First-principles data

amorphous indium gallium zinc oxide with an atomic ratio of In:Ga:Zn = 2:2:1, In atom (bonded to 6 O at 2.10 to 2.27 Å), pristine, quenched model 8
functional: DFT (r2SCAN)
remark: such values missed their lab check, which had only other elements; a learned potential made the glass
¹¹⁵In quadrupolar coupling constant C_Q: 186 MHz
EFG asymmetry parameter η: 0.52

α-arsenic(III) telluride (C2/m), As-site W (W<sub>As</sub>), 4i Wyckoff site, 6 Te neighbours, mean distance 2.87 Å
functional: hybrid DFT (HSE06)
remark: this charge state isn't settled
minimum W–As interatomic distance in charge state -1: 2.61 Å
Δr(W) from the lattice site, q = -1: 0.60 Å

beta-gallia (C2/m), pair made of O-site N and H at an interstitial site (N<sub>O</sub>–H<sub>i</sub>), charge +1, spin 1/2, on the O site with 3 Ga at a mean 1.87 Å, about C1 symmetry, nucleus: H with 1 O at 1.05 Å, part of the defect, 3.29 Å from the atom with the most spin
functional: PBEsol on HSE06 geometries
remark: this charge is never the stable one
A<sub>iso</sub>(¹H): 0.02 MHz
¹H anisotropic hyperfine constant b (A∥ = a + 2b): 1.80 MHz
atomic spin population (Voronoi partitioning): 0.000 electrons

wurtzite GaN with Zn on 4.17% of the cation sites and Ta on 2.08% of the cation sites, stress-free, one quasi-random Ga45Zn2TaN48 cell
functional: DFT (r2SCAN)
remark: not checked against measurements
piezoelectrically stiffened longitudinal sound velocity along the c axis: 7.88 km/s

CH<sub>3</sub>C overlayer on Ir(211), A = 1.09 nm²
functional: optB88-vdW//rev-vdW-DF2
mean formation energy per adsorbate at 0.9 per nm², against CH<sub>4</sub>(g) and H<sub>2</sub>(g): 0.78 eV
mean formation energy per adsorbate at 2.7 per nm², against CH<sub>4</sub>(g) and H<sub>2</sub>(g): 0.81 eV
mean formation energy per adsorbate at 3.7 per nm², against CH<sub>4</sub>(g) and H<sub>2</sub>(g): 0.84 eV
mean formation energy per adsorbate at 4.6 per nm², against CH<sub>4</sub>(g) and H<sub>2</sub>(g): 0.86 eV
mean formation energy per adsorbate at 5.5 per nm², against CH<sub>4</sub>(g) and H<sub>2</sub>(g): 0.88 eV
mean formation energy per adsorbate at 7.3 per nm², against CH<sub>4</sub>(g) and H<sub>2</sub>(g): 1.00 eV

cubic diamond (carbon), substitutional Cu impurity (Cu<sub>C</sub>), neutral defect with 3 unpaired electrons, concentration 1 × 10²⁰ cm⁻³
functional: PBEsol (partly with r2SCAN force constants) + T-matrix and Boltzmann transport
remark: the same calculation in r2SCAN missed its lab check; leaves out scattering by the defect's spin or reorientation; from a small supercell, whose images affect the defect strongly
LTC at 300 K with the defect modelled solely by its mass difference ΔM: 643 W m⁻¹ K⁻¹
κ<sub>L</sub> (300 K, defect IFC perturbation only): 897 W m⁻¹ K⁻¹

pair of neutral O and Kr atoms in vacuum, collision: head-on, energy: CM frame, electronic state: lowest found
functional: scalar-relativistic LDA
remark: not checked against measurements
internuclear separation at closest approach for E = 1000 eV: 0.4191 Å
internuclear separation at closest approach for E = 3000 eV: 0.2712 Å

Y-substituted wurtzite Al<sub>0.83</sub>Sc<sub>0.17</sub>N (8.33% cation-site substitution), 0 GPa, Al<sub>36</sub>Sc<sub>8</sub>Y<sub>4</sub>N<sub>48</sub> quasirandom supercell, single configuration
functional: hybrid DFT (HSE06)
piezoelectrically stiffened longitudinal sound velocity along the c axis: 9.05 km/s

Ta (Im-3m), under a constant hydrostatic tension of 2 GPa, in tension along [111], other stresses relaxed, stress and strain counted from the hydrostatic state
functional: DFT (r2SCAN)
remark: the structure may change to another form before the highest stress; past the first instability in r2SCAN
σ<sub>true</sub> at 35% tensile strain: 28.9 GPa
σ<sub>true</sub> at 37.5% tensile strain: 29.1 GPa
σ<sub>true</sub> at 40% tensile strain: 28.8 GPa
σ<sub>true</sub> at 42.5% tensile strain: 27.4 GPa

Be/Ti co-substituted wurtzite AlN with cation-site fractions of 16.7% Be and 16.7% Ti, 0 GPa, Al<sub>32</sub>Be<sub>8</sub>Ti<sub>8</sub>N<sub>48</sub> quasirandom supercell, single configuration
functional: DFT-LDA
remark: the same calculation in r2SCAN+rVV10 missed its lab check
ordinary component of the high-frequency dielectric tensor, E ⊥ c: 5.49
ε<sub>zz</sub>^∞ (z ∥ c): 5.91

perovskite SrTiO3 with 1 Ge for Ti in 4 formula units, stress-free, space group P4/m, pseudocubic axes a ≤ b ≤ c
functional: DFT-LDA
remark: the same calculation in PBEsol on the r2SCAN+rVV10 structure missed its lab check
electronic dielectric constant along a: 5.72
ε<sub>∞</sub> along b: 5.72
high-frequency relative permittivity parallel to the c axis: 5.71

Ru(0001), with a quarter layer of O in hcp hollows (2×2), tricarbonyl(trimethylenemethane)ruthenium adsorbed, 1.01 nm² cell
functional: transition-state theory on rev-vdW-DF2//r2SCAN+rVV10
remark: not checked against measurements
molecular desorption activation energy from the local Arrhenius slope at 250 °C: 2.76 eV
common logarithm of k<sub>des</sub> in s⁻¹ for the molecularly adsorbed species leaving intact at 150 °C: -12.2
common logarithm of k<sub>des</sub> in s⁻¹ for the molecularly adsorbed species leaving intact at 250 °C: -5.9
common logarithm of k<sub>des</sub> in s⁻¹ for the molecularly adsorbed species leaving intact at 350 °C: -1.6
common logarithm of k<sub>des</sub> in s⁻¹ for the molecularly adsorbed species leaving intact at 450 °C: 1.4

interstitial H in amorphous InGaZnO4 of low density (5.53 g/cm³), mean over O sites bonded to 3 In + 1 Ga
functional: DFT (r2SCAN)
remark: a learned potential made the glass; not checked against measurements
energy relative to the average O site, charge +1: 0.18 eV

alpha-cristobalite SiO<sub>2</sub> (101) surface carrying 4.9 × 10¹⁴ single silanols/cm², band of the Si-O stretch of OH bonded to Si (mixed with the motion of the slab's own bonds; the higher in wavenumber of 2 such; one mode per cell) at the reacting site after the step O-SiH3* + H2O → O-SiH2(OH)* + H2 (earlier: SiH3(NiPr2) binds at O-H and loses NiPr2 as HNiPr2), simulation cell of 1.6 nm²
functional: r2SCAN+rVV10
remark: the product may have lower forms
bond length averaged over the stretching bonds: 1.616 Å
Cartesian force constant of the bonded pair projected onto the bond axis: 28.1 eV/Å²
relative contribution of the named vibration to the band: 70 %

one Cr atom on free-standing single-layer 1T-PtSe<sub>2</sub> with one Pt atom removed, adsorption from the upper side, 47 sheet atoms per supercell
functional: HSE06+rVV10 on r2SCAN+rVV10 geometries
HOMO level, with the atom-side vacuum level as zero: -6.03 eV
lowest unoccupied eigenvalue aligned to the electrostatic vacuum potential on the atom's side: -5.72 eV

the aqueous conversion of [Ce(C4H4O6)(H2O)6]²⁺ (square antiprismatic, singlet, ligand bound by 1 alcohol O and 1 carboxyl O, protonated at alcohol O and carboxyl O) to [Ce(C4H4O6)(H2O)6]²⁺ (capped square antiprismatic, singlet, ligand bound by 1 alcohol O, 1 alcohol OH and 1 carboxyl O, protonated at carboxyl O and coordinated alcohol O), ligand, in any protonation state: L-tartrate
functional: PBE0-D3(BJ)/SMD//B3LYP-D4 with no outer waters
remark: not checked against measurements
ΔG°(25 °C): 14.2 kJ/mol